Calculated properties

Calculations on the surface reaction RuCl2(CO)3(ads) + O(ads) → RuCl2(CO)2(ads) + CO2(ads) on Ru(0001) with rev-vdW-DF2 (remark: this method puts whole depositions too far uphill) yield a reaction energy (each species adsorbed separately) of 0.75 eV.
With LAK on r²SCAN geometries, we obtain for an O atom (bonded to 1 In, 1 Ga and 2 Zn at 1.94 to 2.19 Å) (the lower in coupling of 2 such) in amorphous In-Ga-Zn-O (In:Ga:Zn = 1:3:2) (defect-free, quenched sample 3) (remark: such values missed their lab check; a learned potential made the glass) a quadrupole coupling C_Q of ¹⁷O of 1.47 MHz.